DFT results

inverse spinel MgGa2O4 [Imma]
functional: r²SCAN
magnetic moment per atom: 0.0 μB/atom